Calculations on Ti(CH₃)Cl₃* on Al-terminated Al₃Ti(110) precovered by CH₃CH(CH₂)CH₃* at 3.6 nm⁻² (slab area 1.4 × 10⁻¹⁴ cm² per cell) with rev-vdW-DF2 yield an internal Ti-C bond length of the adsorbate of 2.04 Å, an internal C-H bond length of the adsorbate of 1.10 Å and a r_max(Ti–Cl), adsorbate-internal bonds of 2.22 Å.